Computed values

crystal & space group & theory & cell volume per atom [Å³ per atom] \\
\hline
Ge1 Mo2 Si1 Ta2 & No. 99 & DFT (PBEsol) & 15.7 \\
Ge1 Si1 Ti2 & No. 38 & r2SCAN meta-GGA & 15.3 \\